DFT results

r²SCAN+rVV10 gives Cs₄SnS₄ (cesium tin sulfide) (P4₂/nmc) a density-of-states mass of conduction electrons of 0.53 m₀, a conduction band effective density of states Nc at 300 K of 9.6e+18 cm⁻³, an energy separation to the next conduction band of 0.02 eV, a hole effective mass mh* of 2.8 m₀, a hole density-of-states effective mass of 7.0 m₀ and a 300 K effective density of valence-band states NV of 4.6e+20 cm⁻³.
r²SCAN+rVV10 gives plutonium pentafluoride (I4/m) a density-of-states mass of conduction electrons of 28 m₀, a conduction band effective density of states Nc at 300 K of 3.7e+21 cm⁻³, a CB1–CB2 separation within the CBM spin channel of 0.29 eV, a hole effective mass mh* of 45 m₀, a hole density-of-states effective mass of 23 m₀ and a 300 K effective density of valence-band states NV of 2.7e+21 cm⁻³.
r²SCAN predicts that NaTlZnF₆ (sodium thallium zinc fluoride) (P3̄1c) has a density-of-states mass of conduction electrons of 0.71 m₀, a conduction band effective density of states Nc at 300 K of 1.5e+19 cm⁻³, an energy separation to the next conduction band of 0.69 eV, a hole effective mass mh* of 32 m₀, a hole density-of-states effective mass of 31 m₀ and a 300 K effective density of valence-band states NV of 4.4e+21 cm⁻³.
r²SCAN predicts that CsGaMo₂O₈ (cesium gallium molybdenum oxide) (P3̄m1) has a density-of-states mass of conduction electrons of 8.2 m₀, a conduction band effective density of states Nc at 300 K of 5.9e+20 cm⁻³, an energy separation to the next conduction band of 0.09 eV, a hole effective mass mh* of 4.1 m₀, a hole density-of-states effective mass of 6.7 m₀ and a 300 K effective density of valence-band states NV of 4.4e+20 cm⁻³.
r²SCAN+U gives LiCoFeO₄ (lithium cobalt iron oxide) (Imma) a density-of-states mass of conduction electrons of 2.5 m₀, a conduction band effective density of states Nc at 300 K of 9.8e+19 cm⁻³, a CB1–CB2 separation within the CBM spin channel of 0.00 eV, a hole effective mass mh* of 3.2 m₀, a hole density-of-states effective mass of 6.9 m₀ and a 300 K effective density of valence-band states NV of 4.5e+20 cm⁻³.
r²SCAN+rVV10 gives SrYInBr₆ (strontium yttrium indium bromide) (P3̄1c) a density-of-states mass of conduction electrons of 2.7 m₀, a conduction band effective density of states Nc at 300 K of 1.1e+20 cm⁻³, an energy separation to the next conduction band of 0.06 eV, a hole effective mass mh* of 0.78 m₀, a hole density-of-states effective mass of 0.74 m₀ and a 300 K effective density of valence-band states NV of 1.6e+19 cm⁻³.
r²SCAN+rVV10 gives K3Sr2PaS6 (C2/m) a density-of-states mass of conduction electrons of 21 m₀, a conduction band effective density of states Nc at 300 K of 2.4e+21 cm⁻³, an energy separation to the next conduction band of 0.16 eV, a hole effective mass mh* of 2.9 m₀, a hole density-of-states effective mass of 6.3 m₀ and a 300 K effective density of valence-band states NV of 4e+20 cm⁻³.
r²SCAN+rVV10 gives NaTl3Pa2Te6 (C2/m) a density-of-states mass of conduction electrons of 2.6 m₀, a conduction band effective density of states Nc at 300 K of 1.1e+20 cm⁻³, a CB1–CB2 separation within the CBM spin channel of 0.07 eV, a hole density-of-states effective mass of 19 m₀, a 300 K effective density of valence-band states NV of 2.1e+21 cm⁻³ and a ΔE to next VB (same spin) of 0.03 eV.
r²SCAN+rVV10 predicts that LaGeSe3 (P21/c) has a density-of-states mass of conduction electrons of 0.97 m₀, a conduction band effective density of states Nc at 300 K of 2.4e+19 cm⁻³, an energy separation to the next conduction band of 0.27 eV, a hole effective mass mh* of 0.99 m₀, a hole density-of-states effective mass of 1.1 m₀ and a 300 K effective density of valence-band states NV of 2.7e+19 cm⁻³.
r²SCAN+U gives sodium manganese(II) phosphate (Cmcm) a density-of-states mass of conduction electrons of 0.48 m₀, a conduction band effective density of states Nc at 300 K of 8.3e+18 cm⁻³, a CB1–CB2 separation within the CBM spin channel of 0.85 eV, a hole effective mass mh* of 6.1 m₀, a hole density-of-states effective mass of 13 m₀ and a 300 K effective density of valence-band states NV of 1.1e+21 cm⁻³.
r²SCAN+rVV10 gives (H₃O)Cl·H₂O (P2₁/c) a density-of-states mass of conduction electrons of 0.44 m₀, a conduction band effective density of states Nc at 300 K of 7.3e+18 cm⁻³, an energy separation to the next conduction band of 1.15 eV, a hole effective mass mh* of 3.3 m₀, a hole density-of-states effective mass of 5.8 m₀ and a 300 K effective density of valence-band states NV of 3.5e+20 cm⁻³.
r²SCAN predicts that Cs₂SrPuO₆ (cesium strontium plutonium oxide) (Fm3̄m) has a density-of-states mass of conduction electrons of 47 m₀, a conduction band effective density of states Nc at 300 K of 8e+21 cm⁻³, an energy separation to the next conduction band of 1.04 eV, a hole effective mass mh* of 12 m₀, a hole density-of-states effective mass of 27 m₀ and a 300 K effective density of valence-band states NV of 3.5e+21 cm⁻³.